In₂AlP₂Sb (space group Imm2, No. 44), (010) surface plane, 8.6 Å thick film; r2SCAN+D4 (remark: doubtful: it includes the strain energy of another functional's geometry); surface energy: 0.76 J/m^2